Crystal & Case & Method & Result & experimental value \\
\hline
zincblende aluminum phosphide & biaxially strained by -1.2% in the (001) plane & DFT-PBEsol & density 2.384 g/cm³; average nearest-neighbor distance ⟨d$_{NN}$⟩ 2.358 Å; smallest first-neighbour distance of phosphorus 2.358 Å; largest P–ligand distance in the first coordination shell 2.358 Å; relative change in the (001) interplanar spacing 1.218 % & unstrained AlP (cubic, F-43m): density = 2.4 g/cm³ (300 K) \\
B2 PdCu & - & DFT-r2SCAN & λ 0.099; electron mean free path at 300 K 34.91 nm & - \\